First-principles data

Compound	Space group	Case	Functional	Remark	Result
Pd₂InAs(100)	Pmn2₁, orthorhombic	3.5 Å thick film	r²SCAN	-	electronic density of states near the Fermi level (within about 0.2 eV) 0.589 states/eV per atom
GaAlO₃(112̄0)	R3c, rhombohedral	7.3 Å thick film	GGA-PBE	-	CBM depth below vacuum 4.84 eV
CdI2-type SnSe₂	-	ultrathin sheet, layer count 2	MACE-MPA-0+D3(BJ) (machine-learned potential)	-	energy of cleavage 0.39 J/m^2
MoSTe	Cm, monoclinic	ultrathin sheet, layer count 2	PBE0@PBE	-	CBM depth below vacuum 3.41 eV
GeBiSbTe₄	-	neutral germanium antisite on the tellurium site (GeTe) (next to 3 Bi and 3 Sb) in a sheet, supercell size: 28 atoms	BLYP	doubtful	electron work function 4.50 eV
CoAg3	Pm-3m	-	GGA-PBE	not the ground state	spin polarisation of the electronic states near the Fermi level -67.49 %; Hill shear modulus 31.77 GPa; Young's modulus (Voigt–Reuss–Hill average) 85.96 GPa; maximum phonon frequency at Γ (simulation cell) 178.1 cm-1; maximum local spin moment 1.828 μB; mixing enthalpy (reference states: Ag and Co, both in space group Fm3̄m) 359.0 meV/atom
L10 AuAg(110)	P4/mmm, tetragonal	10.3 Å thick film	MACE-MPA-0 (machine-learned potential)	-	surface energy per unit area 0.83 J/m^2
BaFe2PAs	I4mm	-	GGA-PBEsol	-	electronic density of states near the Fermi level (within about 0.4 eV) 0.708 states/eV per atom